First-principles data

optB88-vdW//rev-vdW-DF2 gives B6Ta5 (Cmmm) (remark: not checked against measurements) a harmonic formation enthalpy at 298 K of -0.746 eV/atom.
HSE06 on r2SCAN geometries predicts that an In atom (bonded to 6 O; 2.49 Å from the defect) at interstitial H (charge +1; as a hydroxyl; nearest metals Ga at 2.4 Å, In at 2.5 Å, Zn at 2.8 Å, Ga at 2.9 Å and In at 3.4 Å) in amorphous In-Ga-Zn-O (In:Ga:Zn = 2:2:1) (remark: such values missed their lab check, which had only other elements; a learned potential made the glass) has a quadrupole coupling constant C_Q of ¹¹⁵In of 313 MHz.
PBEsol on rescaled r2SCAN geometries predicts that a substrate-free layer, 1.1 nm thick, parallel to the (100) plane of molybdenum (Im-3m) (7 atomic layers thick, top surface covered by an ordered chlorine overlayer at 10.1 atoms nm⁻², T = 300 K, current ∥ [001]) (remark: not checked against measurements; the adsorbed atoms are so close that they probably repel and overlap) has a width-normalised ballistic conductance for a chemical potential shift of -0.2 eV of 12.4 G₀/nm, a width-normalised ballistic conductance for a chemical potential shift of -0.1 eV of 12.7 G₀/nm, a width-normalised ballistic conductance for a chemical potential shift of +0.1 eV of 13.0 G₀/nm and a width-normalised ballistic conductance for a chemical potential shift of +0.2 eV of 13.1 G₀/nm.
r2SCAN+rVV10 gives the reaction N-H* + Ru(EtCp)2 → N-Ru(EtCp)* + EtCpH (Ru(EtCp)2 = bis(ethylcyclopentadienyl)ruthenium) at a full inhibitor layer of acetic acid (bound by AcOH + NH2* → C2H3O2* + NH3; 4.3 per nm²), less one molecule per cell, on NH2/NH-terminated amorphous Si3N4 (4.3 NH2/nm², 4.3 NH/nm²) (1.16 nm² periodic slab model) (remark: not checked against measurements; its edge-sharing tetrahedra may be unusually reactive; one patch of a glass that a learned potential made; the slab has a lower form) a reaction energy before product desorption, relative to the separated reactants of 1.27 eV.
LAK on r2SCAN geometries gives an In atom (neighbours O at 2.01, 2.02, 2.11 and 2.12 Å; nearest metal Ga at 3.24 Å; 2.64 Å from the defect) at interstitial H (charge +1; as a hydroxyl; nearest metals Zn at 2.4 Å, In at 2.6 Å, In at 2.9 Å, In at 3.1 Å and Ga at 3.2 Å) in low-density a-InGaZnO4 model with ρ = 5.24 g·cm⁻³ (remark: such values missed their lab check, which had only other elements; a learned potential made the glass; the sign means little, as η is near 1) a quadrupole coupling constant C_Q of ¹¹⁵In of 253 MHz and an asymmetry parameter of the nuclear quadrupole interaction of 0.96.
r2SCAN+rVV10 gives La-Mo co-doped m-ZrO2 (P21/c), 6.25 cat% La and 3.12 cat% Mo (0 GPa, Zr29La2MoO64 quasirandom supercell, single configuration) an effective coordination number of O of 3.3 and an average bond distance of O to its bonded neighbors of 2.140 angstrom.
ωB97M-V//ωB97X-D3(BJ) predicts that the gas-phase ion-pair formation e⁻ + NiOF → NiO⁺ + F⁻ + e⁻ (remark: not checked against measurements) has a thermodynamic threshold (T = 0 K) of 10.25 eV.
LDA on r2SCAN+rVV10 geometries gives B-for-Al substitution at the (21-30) 180° domain wall of wurtzite-structure AlN (IDB* with kinks every 2½ cells, wall stepping by motion of these kinks, +4% biaxial strain perpendicular to the polar axis, charge state 0, one defect per 83 Å² of wall area) (remark: not checked against measurements) a defect–domain-wall binding energy (positive = attractive) of 0.083 eV and an unsigned energy difference of the defect between the two domains of 0.000 eV.
r2SCAN+rVV10 gives GeH4 adsorbed on α-cristobalite SiO2(101) with 4.9 Si-CH3 per nm² (molecular adsorption, coverage 0.61 nm⁻²) a distortion energy of the surface on adsorption of 0.02 eV, a ΔE_def of the adsorbate of 0.00 eV, an adsorbate-slab interaction energy, excluding deformation energies of -0.19 eV, a nonlocal dispersion contribution to the adsorption energy of -0.14 eV, a change in zero-point energy upon adsorption of 0.03 eV and a top harmonic vibrational wavenumber of the adsorbate of 2176 cm^-1.
HSE06 ΔSCF on r2SCAN+rVV10 geometries gives a C atom (bonded to O and 3 C) of gaseous 1-methoxy-2-methyl-2-propanol (Hmmp) (gas phase, single molecule) a C 1s core ionization energy (vacuum-level reference, calibrated using one measured peak) of 292.15 eV and a ΔBE(C 1s) vs. gas-phase CH4 (reference C bonded to 4 H) of 1.31 eV.
PBEsol on r2SCAN geometries gives migration of the tungsten interstitial in molybdenum mononitride (Pnma) (b < c < a) (remark: not checked against measurements; the perfect host can distort, which makes this less sure) an activation energy for migration in the [010] direction of 2.56 eV, a migration barrier in all three dimensions of 2.71 eV, a formation energy of the highest transition state for W migration, referenced to bulk W of 11.41 eV, an energy cost of the true interstitial over the most stable form, where it replaces a host atom on its site of 0.33 eV and a migration barrier for purely interstitial diffusion, without occupying a host lattice site of 2.67 eV.
transition-state theory with Eckart tunneling on PW6B95-D3(BJ)//ωB97X-D3(BJ) predicts that the gas-phase reaction Ru(dmpd)2 + Si(OH)4 → Ru(OSi(OH)3)(dmpd) + Hdmpd (second reactant: a molecular model of a silanol, in a model with no Si-H; surface modeled: silica; Hdmpd: 2,4-dimethyl-1,3-pentadiene, dmpd: 2,4-dimethylpentadienyl) (remark: not checked against measurements; part of the path wasn't followed, so the barrier may be higher) has a log₁₀[k_∞(100 °C)/(cm³ molec⁻¹ s⁻¹)] of -23.7, a log₁₀[k_∞(200 °C)/(cm³ molec⁻¹ s⁻¹)] of -22.0, a log₁₀[k_∞(300 °C)/(cm³ molec⁻¹ s⁻¹)] of -20.9 and a log₁₀[k_∞(400 °C)/(cm³ molec⁻¹ s⁻¹)] of -20.1.
LDA on r2SCAN+rVV10 geometries gives a free-standing HfO2 slab (parent phase: monoclinic P21/c, orientation: (111), cation layers: 5) (surface loading of 6 H2O for every 49 Å² of each face) (remark: not checked against measurements; some molecules are loosely bound and turn easily; sensitive to the arrangement of H) an abs(E_vac(top face) − E_vac(bottom face)) of 0.01 eV.
PBEsol on r2SCAN geometries gives a Ti vacancy (in the electrode's outer plane; nearest its centre are Ti at 1.7 Å, O at 2.0 Å and N at 2.2 Å) in a stack of monoclinic ZrO2(010) slab contacted on both sides by TiN(001), with a surplus of 5.5 O atoms nm⁻² (remark: atoms' shifts narrowly missed their lab check; one small model of the interface; includes a wider rearrangement of the stack; atoms move off their sites) an initial-state Ti 2p XPS shift produced by the defect at a single atomic site 1.7 Å from its center of 0.08 eV, an initial-state O 1s XPS shift produced by the defect at a single atomic site 2.0 Å from its center of 0.26 eV, an initial-state N 1s BE shift due to the defect for the atom with the lower of 2 distinct values 2.2 Å from its center of -0.68 eV, a change in N 1s binding energy on introducing the defect (initial-state model, single atom, higher in value of 2 kinds of site 2.2 Å from the defect centre) of -0.57 eV, an initial-state N 1s XPS shift produced by the defect at a single atomic site 2.3 Å from its center of -0.42 eV and an initial-state N 1s BE shift due to the defect for the atom with the lower of 2 distinct values 2.4 Å from its center of -0.54 eV.
PBEsol ΔSCF on r2SCAN+rVV10 geometries predicts that a Mg atom (bonded to 2 C, and to 4 Ru of the surface) of intact adsorbed MgCp2 on bare Ru(0001) (coverage 0.99 per nm²) (remark: not checked against measurements; partly dissociated, with a bond stretched by over 18%) has a core-level Mg 2p3/2 binding-energy shift (relative to Mg bonded to 10 C in gaseous MgCp2, after adding the adsorbate-free surface's work function) of -1.69 eV.
HSE06 on r2SCAN geometries predicts that a Ga atom (neighbours O at 1.84, 1.85, 1.89 and 1.95 Å; nearest metal Zn at 3.09 Å; 2.03 Å from the defect) at an O vacancy (charge +1; the missing O was bonded to 3 Ga; nearest metals Ga at 1.8 Å, Ga at 2.0 Å, Ga at 2.2 Å, Ga at 3.1 Å and Zn at 3.1 Å) in amorphous In-Ga-Zn-O (In:Ga:Zn = 1:4:1) (remark: not checked against measurements; a learned potential made the glass; it may ionize in a larger cell; this method's Ga and In couplings were 30 to 70% too small in two measured radicals; the isotropic part lacks core polarization; this form is never the stable one in HSE06) has an isotropic component of the ⁶⁹Ga hyperfine coupling tensor of 147 MHz, a principal value of A(⁶⁹Ga) with the smallest magnitude of 141 MHz, a gallium-69 principal hyperfine parameter A of intermediate magnitude of 142 MHz and a principal ⁶⁹Ga hyperfine coupling constant of largest magnitude of 157 MHz.